Compound; Symmetry; Functional; Result
cubic calcium indate; Fd-3m, No. 227; r²SCAN; "rms vibrational amplitude of calcium along a single axis at T = 0 K 0.046 Å; rms vibrational amplitude of indium along a single axis at T = 0 K 0.034 Å; rms vibrational amplitude of oxygen along a single axis at T = 0 K 0.055 Å"
NiFeS4; P21/c; r²SCAN; "rms vibrational amplitude of nickel along a single axis at T = 0 K 0.041 Å; rms vibrational amplitude of iron along a single axis at T = 0 K 0.036 Å; rms vibrational amplitude of sulfur along a single axis at T = 0 K 0.043 Å"
tetragonal Sr3CaMn2O8; P4mm, No. 99; r2SCAN+U; "rms vibrational amplitude of strontium along a single axis at T = 0 K 0.037 Å; rms vibrational amplitude of calcium along a single axis at T = 0 K 0.051 Å; rms vibrational amplitude of manganese along a single axis at T = 0 K 0.034 Å; rms vibrational amplitude of oxygen along a single axis at T = 0 K 0.058 Å"
monoclinic TmCuW2O8; P2/c, No. 13; r²SCAN; "rms vibrational amplitude of thulium along a single axis at T = 0 K 0.033 Å; rms vibrational amplitude of copper along a single axis at T = 0 K 0.053 Å; rms vibrational amplitude of tungsten along a single axis at T = 0 K 0.029 Å; rms vibrational amplitude of oxygen along a single axis at T = 0 K 0.057 Å"